First-principles data

formula  space group  system  theory  remark  result
Fe7Ta6  R-3m  -  DFT-r2SCAN  -  ΔEf -0.1 eV per atom
YSiO  R-3m  neutral missing O atom (v_O), 24-atom cell  HLE17  -  calculated maximum gap around the Fermi energy 0.548 eV; calculated HOMO-LUMO gap 0.397 eV
TeSe2  C2  Ga-for-Te substitution (Ga_Te), 1 in 8  r²SCAN+D3(BJ)  -  cell length a 7.364 angstrom; length of lattice vector b 4.277 angstrom; unit cell dimension c 5.342 angstrom; ⟨d⟩ from the doped site to its 2 NNs 2.458 angstrom; change in average atomic volume -3.444 %
SrIr2Ge2  I4/mmm  (100) surface, 6.3 Å film  PET-OMAD-S (machine-learned potential)  -  surface energy σ 1.5 J/m^2
Pd8InSn2  Immm  (001) surface, 6.1 Å film  DFT-HSE06  doubtful: it includes the strain energy of another functional's geometry  surface energy σ 1.4 J/m^2
Ir5TaHf2  Pbam  -  SevenNet-0 (machine-learned potential)  -  cell volume per atom 16 Å³ per atom
Ga4SiO8(001) slab  C2/m  22.6 Å film  HISS  -  VBM depth below vacuum 8.4 eV
MnSe2O5(001) slab  C2/c  7.6 Å film  DFT-PBEsol  -  magnetization M 0.6 Bohr magnetons per atom
ZrHfCS  P-6m2  F-for-C substitution (F_C), 1 in 8  vdW-DF-cx  -  average DOS within approximately ±0.4 eV of the Fermi level 0.306 states/eV per atom
PtMg2Sr  R3m  -  DFT-PBEsol  -  calculated Eg 0.0 eV
Hf2Sc3Sb3  P6_3/mcm  In-for-Sb substitution (In_Sb), 1 in 12  DFT-r2SCAN  -  cell length a 8.458 angstrom; unit cell dimension c 5.807 angstrom; ⟨d⟩ from the doped site to its 11 NNs 3.087 angstrom; change in average atomic volume 0.104 %
Pb6S5Te  C2/m  (010) surface, 12.8 Å film  DFT-HSE06  -  VBM depth below vacuum 4.8 eV
Ruddlesden-Popper Ni2K3F7  -  Se-for-F substitution (Se_F) (site 3 of 3), 1 in 14  DFT-HSE06  not the ground state  substitution energy 6.1 eV
ZnTe (zinc telluride)  -  Si-for-Zn substitution (Si_Zn), 1 in 16  DFT-r2SCAN  -  substitution energy 2.9 eV
Ga3In5P6As2  Pm  neutral missing P atom (v_P) (site 1 of 6), 32-atom cell, from the pure elements  DFT-PBEsol  -  defect formation enthalpy ΔHf 2.0 eV
Zr3GeN  Cmcm  Sc substituting for Zr (14-fold site), 1 in 18  DFT-HSE06  -  substitution energy 0.2 eV
AlYN2(010) slab  Pna2_1  10.5 Å film  sX-LDA  -  calculated minimum direct energy gap 2.657 eV
Zn2CdS3  Cm  Ag-for-Cd substitution (Ag_Cd) (site 2 of 2), 1 in 6  r²SCAN+D3(BJ)-ATM  -  substitution energy 2.2 eV
In5CuAg8  P3m1  Pt-for-Ag substitution (Pt_Ag) (site 2 of 8), 4.17% Pt  DFT-HSE06  doubtful: the cells may differ in a second way, such as a distortion that only some of them made, so their differences needn't come from the stated change  average DOS within approximately ±0.4 eV of the Fermi level 0.262 states/eV per atom
BiTeO4  Cc  neutral missing O atom (v_O) (site 8 of 8), 24-atom cell, from the pure elements  mBEEF  doubtful: it includes the strain energy of another functional's geometry  defect formation enthalpy ΔHf 2.0 eV
Pt5ZrSb  P4/mmm  Hf-for-Zr substitution (Hf_Zr), 1 in 4  mBEEF  -  average DOS within approximately ±0.4 eV of the Fermi level 0.420 states/eV per atom
BiAg4Sb  F-43m  Si-for-Bi substitution (Si_Bi), 1 in 4  DFT (LDA)  doubtful: it includes the strain energy of another functional's geometry  substitution energy 1.7 eV
PdAl  P213  As substituting for Al, 1 in 16  rVV10  -  average DOS within approximately ±0.4 eV of the Fermi level 0.198 states/eV per atom
Pt3Pd5Mo4  C2  -  EAM (force field)  -  isotropic shear modulus μ (Hill approximation) 30.02 GPa; modulus of elasticity (Hill average) 85.07 GPa; highest Gamma-point phonon wavenumber of the calculated cell 204.8 cm-1; energy relative to the composition-weighted average of MoPt2 and MoPd2 in their Immm forms 18.44 meV per atom; Poisson's ratio from the Hill-averaged bulk and shear moduli 0.417; isotropic aggregate VP 3.968 km s⁻¹